Task: estimate the HSE06 result for the (010) surface of In4AlAs3Sb2 (Cm) (4.4 Å film).
Answer: valence band maximum below the vacuum level 5.49 eV

Q: What does HSE06 give for Cd2 S3 Se2 Zn3 (Imm2)?
A: The lattice parameter along the a axis is 4.020 Å, the unit-cell edge length b is 4.037 Å, the cell length c is 28.77 Å, the crystallographic density Dx is 4.802 g/cm³, the nearest-neighbor distance averaged over all atoms is 2.437 Å and the shortest interatomic distance d_min is 2.379 Å.

Q: What does r2SCAN give for Al2 In1 N3(010) surface (Cc) (4.9 Å slab)?
A: The surface energy is 2.12 J/m2.

Q: What does r2SCAN give for As at a substitutional site (AsAl) in hexagonal close-packed Al (site fraction 1/36) (remark: doubtful)?
A: The substitution energy E_sub is 0.70 eV.

Task: estimate the HISS+SOC result for the (100) surface of Na4InBr5 (I4/m) (14.4 Å film).
Answer: valence band maximum below the vacuum level 4.81 eV

Q: What does HSE06 give for HfZr3Sn2N2 (P3m1) (remark: doubtful)?
A: The density of states N(E) averaged over approximately EF ± 0.4 eV is 0.408 states/eV per atom.

Q: What does r2SCAN+D3(BJ)+SOC give for Sb-site Se (SeSb) (site 2 of 2) in Al1 As2 In3 Sb2 (P3m1) (site fraction 1/8) (remark: doubtful)?
A: The substitution energy E_sub is -0.39 eV.

Q: What does DD-r2SCANH give for Br-site Se (SeBr) (site 2 of 2) in Br4 Cs5 H1 (Fmmm) (site fraction 1/12) (remark: doubtful)?
A: The total spin moment ms of the cell is 1 Bohr magnetons.

Q: What does LDA give for the (100) surface of ZrTiAg (I4mm) (9.3 Å film)?
A: The calculated Eg is 0.00 eV.

Q: What does PBEsol give for a sheet of ScSbSe3?
A: The calculated max. energy gap near EF is 0.719 eV and the calculated gap between the highest occupied and lowest unoccupied levels is 0.719 eV.

Q: What does HSE06 give for Au-site Bi (BiAu) in alpha-TiAu (Bi doping level: 6.25%)?
A: The density of states N(E) averaged over approximately EF ± 0.4 eV is 0.341 states/eV per atom.

Task: estimate the PBEsol result for Ta-site Zr (ZrTa) in F6 Ta1 Tl1 (Fm-3m) (site fraction 1/4).
Answer: substitution energy E_sub 1.25 eV

Q: What does MACE-MPA-0 (machine-learned potential) give for MgHg4O5 (I4/m)?
A: The C44 is 32.52 GPa, the maximum zone-centre phonon frequency ω_max of the modelled cell is 397.3 cm^-1, the νH is 0.359, the vL (polycrystal) is 2.957 km/s, the transverse elastic wave velocity in the polycrystal is 1.385 km/s and the elastic Debye temperature θD is 189.8 K.

Q: What does SOGGA give for Ag substituting for Ca in BaCa2MgSi2O8 (P-3) (1 in 6)?
A: The substitution energy E_sub is 7.55 eV.

Task: estimate the vdW-DF result for the (100) surface of orthorhombic YFeO3 (Pnma) (5.5 Å film) (remark: doubtful: it includes the strain energy of another functional's geometry).
Answer: surface energy 1.09 J/m2

Q: What does TASK give for Al-site Pt (PtAl) in double perovskite Sr2AlTaO6 (Fm-3m) (site fraction 1/4) (remark: doubtful)?
A: The total spin moment ms of the cell is 0.480 Bohr magnetons and the max. atomic spin moment ms is 0.321 Bohr magnetons.

Q: What does r2SCAN give for a neutral Li interstitial in Li3As (P63/mmc) (24-atom cell, As-rich)?
A: The ΔEf is 2.10 eV.

Q: What does HSE06 give for the (11-20) surface of LaAlWO6 (P312) (5.1 Å film)?
A: The valence band maximum below the vacuum level is 8.41 eV.

Task: estimate the LDA result for a neutral Ga-on-Al antisite (site 3 of 3) in GaAl5P6 (P-4m2) (48-atom cell).
Answer: calculated max. energy gap near EF 1.441 eV and calculated gap between the highest occupied and lowest unoccupied levels 1.441 eV

Q: What does HSE12s give for Al5 Fe2 Ti1(100) surface (I4/mmm) (3.9 Å slab)?
A: The work function φ is 4.26 eV.

Task: estimate the HSE06 result for the neutral Mo vacancy (VMo) in Co1 Ge4 Mo1 (Pmc21) (periodic cell with 24 atoms).
Answer: density of states N(E) averaged over approximately EF ± 0.4 eV 0.294 states/eV per atom

Q: What does HSE06 give for Al1 Ga4 P4 Sb1 (Cm)?
A: The calculated Eg is 1.42 eV.

Q: What does PBEsol give for Zr5TaZn4 (P4/mmm)?
A: The bulk modulus B0 is 119 GPa.

Q: What does HSE06 give for Cu1 Ga1 Pt2 (I4/mmm)?
A: The density of states N(E) averaged over approximately EF ± 0.4 eV is 0.207 states/eV per atom.